{"formula": "RbBrF2", "sg": "P63/mmc", "case": "ε_biax = +1% in the (0001) plane", "xc": "HSE06", "remark": "without LO-TO splitting", "highest-frequency Γ mode without LO–TO splitting [cm^-1]": 512}
{"formula": "Li3IrO4", "sg": "Cmmm", "xc": "LAK", "remark": "not the ground state", "magnetic moment per atom [μB per atom]": 0.25}
{"formula": "antifluorite dimagnesium carbide", "xc": "HSE06", "remark": "without LO-TO splitting", "highest-frequency Γ mode without LO–TO splitting [cm^-1]": 418}
{"formula": "La2Ru2GeSi", "sg": "P4mm", "case": "under 6 GPa pressure", "xc": "PET-OMAD-S (machine-learned potential)", "frequency of the lowest Γ-point optical mode (negative values denote imaginary frequencies) [cm^-1]": 86.36}